{"compound": "InAlTe3", "space_group": "Cm, monoclinic", "method": "PBE+D3(BJ)", "energy of formation [eV/atom]": -0.27}